Q: What does HSEsol give for LiAg<sub>7</sub>Mg<sub>16</sub>Ga<sub>8</sub>Te<sub>32</sub> (I-42m)?
A: The computed energy gap including spin-orbit interaction is 1.95 eV, the density ρ is 4.79 g/cm^3 and the ΔE vs. competing phases is 12 meV/atom.

Task: estimate the DFT-r2SCAN result for Pd5Be4Zn (P4/mmm).
Answer: density ρ 9.00 g/cm^3, ΔE vs. competing phases -3 meV/atom, cohesive energy per atom 4.30 eV per atom and total density of states (TDOS) at E<sub>F</sub> 0.21 per eV per atom

Q: What does DFT-r2SCAN give for the (10-10) surface of Ho5Tl3 (P63/mcm)?
A: The surface energy γ is 1.1 J/m^2.

Task: estimate the DFT (LDA) result for Zn<sub>15</sub>BeO<sub>16</sub> (Cm).
Answer: total magnetic moment per atom 0.0 Bohr magnetons per atom

Q: What does DFT-r2SCAN give for the (001) facet of V<sub>3</sub>Mn<sub>2</sub>Ru (P4/mmm)?
A: The surface energy γ is 3.0 J/m^2.

Q: What does the study of a defect (r2SCAN+rVV10, against HSE06's band edges) give for interstitial hydrogen (H<sub>i</sub>) in Hg<sub>3</sub>SeS<sub>2</sub> (Cc)?
A: The defect formation energy (DFE) with E<sub>F</sub> at the center of the band gap, under defect-favoring growth conditions is 0.42 eV.

Task: estimate the r2SCAN+rVV10 result for CoHPO3·H2O (Pca21).
Answer: interlayer sliding barrier 36.23 meV Å⁻² and sliding energy barrier (higher value if there are two interlayer gaps) 36.23 meV Å⁻²

Task: estimate the DFT-HSE06 result for TlAgO<sub>2</sub> (R-3m).
Answer: computed energy gap 0.3 eV